Calculated properties

When NaClF₆ [R3̄] is calculated with DFT-LDA (remark: doubtful: it relaxed to a cell whose proportions differ from the given one's by over 8%), the harmonic average of the effective mass of holes over crystal directions is 1.814 mₑ, the G_Hill is 14.49 GPa, the VRH Young's modulus is 38.66 GPa, the elastic modulus C11 is 51.28 GPa, the elastic modulus C12 is 28.27 GPa and the elastic modulus C13 is 28.42 GPa.
When Al₃ScGaN₅ [P1] is calculated with DFT (r2SCAN) (remark: doubtful), the harmonic average of the effective mass of holes over crystal directions is 2.333 mₑ.
We ran DFT (PBEsol) on Hg₂MgSSe₂ [Cmc2₁] and found that its harmonic average of the effective mass of holes over crystal directions is 0.139 mₑ, its G_Hill is 14.58 GPa, its VRH Young's modulus is 40.02 GPa, its Hill-averaged Poisson ratio is 0.372 and its polycrystalline longitudinal sound velocity is 3.346 km s⁻¹.
When Ag3AuTe2 [R32] is calculated with DFT-LDA, the harmonic average of the effective mass of holes over crystal directions is 0.750 mₑ.